First-principles data

Crystal & System & Theory & Remark & Segregation energy from the sixth atomic layer to the top atomic layer (negative if favourable) [eV] & Segregation energy from the sixth atomic layer to the second atomic layer (negative if favourable) [eV] & Segregation energy from the sixth atomic layer to the third atomic layer (negative if favourable) [eV] & Segregation energy from the sixth atomic layer to the fourth atomic layer (negative if favourable) [eV] \\
\hline
clean AlSb(110) & neutral Si atom on Al's site, 1.61 nm² cell & HSE06-D3(BJ)//r²SCAN+rVV10 & r2SCAN+rVV10 missed its lab check; its electronic state is in doubt & -0.83 & -0.40 & -0.37 & -0.22 \\